{"formula": "L10 CoNi", "case": "(1 1 0) facet, film 5.1 angstroms in thickness", "xc": "r²SCAN+SOC", "net magnetic moment [μB per atom]": 1.4}